DFT results

[r2SCAN with half a core hole] amorphous In-Ga-Zn-O (In:Ga:Zn = 5:1:3), O atom (neighbours In at 2.08 Å (which has 5 O), In at 2.16 Å (6 O), In at 2.19 Å (5 O), In at 2.33 Å (6 O); 2.54 Å from the defect) at an O vacancy (charge 0; the missing O was bonded to 3 In and 1 Zn; nearest metals Zn at 1.6 Å, In at 2.0 Å, In at 2.2 Å, In at 2.4 Å and In at 3.6 Å) (remark: such values missed their lab check; a learned potential made the glass; it may ionize in a larger cell): O K-edge absorption onset shift relative to the same atom without the defect = -0.42 eV, centre-of-gravity shift of the O K-edge absorption spectrum with respect to the same atom in the defect-free cell = -0.27 eV